First-principles data

| Formula | Symmetry | Case | Theory | Remark | Result |
|---|---|---|---|---|---|
| Ir7Ni2Rh | P3m1 | +1.5% uniaxial strain along [0001] | r²SCAN | doubtful: the average over energy may be far from the value at the Fermi level itself, and can even change the other way | D(E) averaged from about 0.2 eV below to about 0.2 eV above E_F 1.367 states/eV per atom |
| CrFe2Mn | Fm-3m | - | MACE-MPA-0 (machine-learned potential) | - | formation energy from the elements 0.07 eV per atom |
| C6H8N8O8 | C2/m | - | rVV10 | - | harmonic mean of the directional hole effective masses 1.260 mₑ |
| AgCu2GaS4 | Pmn2_1 | -3% uniaxial strain along [001] | r²SCAN | - | calculated energy gap 0.00 eV |